First-principles data

According to DSH, ZrGeO4 (P4/nbm) (+2% biaxial strain in the (001) plane, other dimensions held) has a computed energy band gap of 6.30 eV.
According to DFT-HSE06, RbLiCdSe₂ (I4̄m2, tetragonal) has a computed energy band gap of 2.51 eV.